Compound, Method, Remark, Result
amorphous Sb34Te66, r2SCAN with HSE06's shift, "a learned potential made the glass; this method failed a lab check: Tauc gap, between like materials", theoretical Tauc gap 0.700 eV
"melt-quenched amorphous HfAlBaOxNy (Hf:Al:Ba = 57:26:17, O:N = 91:9)", r2SCAN with HSE06's shift, a learned potential made the glass, theoretical Tauc gap 4.38 eV; refractive index at 633 nm 1.954
Ta2O5-GeO2-Nb2O5-PbO glass (molar ratio 42.2:34.4:14.1:9.4), r2SCAN with HSE06's shift, a learned potential made the glass, theoretical Tauc gap 4.48 eV; refractive index at 633 nm 2.039
amorphous B56Si44 oxide, r2SCAN with HSE06's shift, a learned potential made the glass, theoretical Tauc gap 8.25 eV; refractive index at 633 nm 1.471
amorphous Hf40Al36Ti24 oxide, r2SCAN with HSE06's shift, a learned potential made the glass, theoretical Tauc gap 4.47 eV; refractive index at 633 nm 2.041
amorphous Si57Y23Ge20 oxide, r2SCAN with HSE06's shift, a learned potential made the glass, theoretical Tauc gap 5.78 eV; refractive index at 633 nm 1.627
"melt-quenched amorphous AlBZrOxNy (Al:B:Zr = 70:25:5, O:N = 77:23)", r2SCAN with HSE06's shift, a learned potential made the glass, theoretical Tauc gap 4.99 eV; refractive index at 633 nm 1.762
melt-quenched amorphous Ag₀.₂₄Si₀.₂₁Se₀.₅₅, r2SCAN with HSE06's shift, "a learned potential made the glass; this method failed a lab check: Tauc gap, between like materials", theoretical Tauc gap 1.91 eV
melt-quenched amorphous Si₀.₅₅Mg₀.₃₆Y₀.₀₉O₁.₅₉₅, r2SCAN with HSE06's shift, a learned potential made the glass, theoretical Tauc gap 6.25 eV; refractive index at 633 nm 1.613
melt-quenched amorphous Hf₀.₇₉Sr₀.₁₂Al₀.₀₉O₁.₈₃₅, r2SCAN with HSE06's shift, a learned potential made the glass, theoretical Tauc gap 5.54 eV; refractive index at 633 nm 2.016
melt-quenched amorphous Zr₀.₅₅Ti₀.₄₅O₂, r2SCAN with HSE06's shift, a learned potential made the glass, theoretical Tauc gap 4.19 eV; refractive index at 633 nm 2.295
melt-quenched amorphous Ta₀.₆₉Zn₀.₁₆Ti₀.₁₅O₂.₁₈₅, r2SCAN with HSE06's shift, a learned potential made the glass, theoretical Tauc gap 4.36 eV; refractive index at 633 nm 2.145
amorphous Si58Ca42 oxynitride with 18% N, r2SCAN with HSE06's shift, a learned potential made the glass, theoretical Tauc gap 5.57 eV; refractive index at 633 nm 1.700
melt-quenched amorphous Ge₀.₂₃S₀.₇₇, r2SCAN with HSE06's shift, "a learned potential made the glass; this method failed a lab check: Tauc gap, between like materials", theoretical Tauc gap 2.54 eV
melt-quenched amorphous Y₀.₉₄Hf₀.₀₆O₁.₅₃, r2SCAN with HSE06's shift, a learned potential made the glass, theoretical Tauc gap 5.25 eV; refractive index at 633 nm 1.999
melt-quenched amorphous Ge₀.₁₂Si₀.₁₉Sb₀.₂₂Te₀.₄₇, r2SCAN with HSE06's shift, "a learned potential made the glass; this method failed a lab check: Tauc gap, between like materials", theoretical Tauc gap 0.664 eV